formula	symmetry	system	method	remark	computed widest DOS gap near the Fermi level E_F [eV]
rhombohedral Ga8P5As3	#160	neutral Vac_{P} defect (site 5 of 5), cell size N_atoms = 48	HSE06	doubtful	0.424